## gas-phase conversion of Ti(NH2)2Br2 to Ti(NH2)3Br via protonolysis by NH3 with release of HBr
ωB97X-D3(BJ) results
Ti-N bond length in the first product (bond formed by the reaction): 1.87 Å
Mayer bond order of the new Ti-N bond in the first product: 1.19
Hirshfeld charge q(Ti) in the first product: 0.52 e
new H–Br bond length in the second product: 1.42 Å
MBO of the newly formed H–Br bond in product 2: 0.99

## second transition state (TS2) of Ti–N bond cleavage by HF in water, TiF3–NHTi(OH)3 cluster model of the oxidised titanium nitride surface, 3 further explicit waters, etchant at 1 mol/L, a path on which the metal first binds the new group; at this point: Ti-N breaks
B3LYP-D4/C-PCM results
distance between the central Ti and the leaving N: 3.101 Å
magnitude of the imaginary wavenumber: 84 cm⁻¹